Task: estimate the HSE result for the (11-20) facet of cesium rubidium platinum carbide (CsRbPtC₂) [P3m1, trigonal] (11.0 Å film).
Answer: electron affinity χ 0.99 eV